{"formula": "InGaZnO4 in a low-density amorphous state at 4.75 g/cm³", "case": "O atom (bonded to 1 In, 1 Ga and 1 Zn; 3.51 Å from the defect) at interstitial H (charge -1; as H on metal; nearest metals Ga at 1.6 Å, In at 2.9 Å, Zn at 2.9 Å, In at 3.1 Å and Zn at 3.1 Å)", "xc": "r2SCAN", "remark": "such values missed their lab check; a learned potential made the glass; the structure isn't a minimum in HSE06; usually not the lowest form at this charge; includes a lasting rearrangement of the glass", "C_Q (e²qQ/h) of ¹⁷O [MHz]": 5.02, "electric field gradient asymmetry parameter": 0.46}